Computed values

Nb₅Se₈Sn (No. 12) was studied in r²SCAN, where its bulk modulus equals 72 GPa.